DFT results

We ran PBEsol on Sc6O in P-31m and found that its formation energy is -0.9 eV per atom.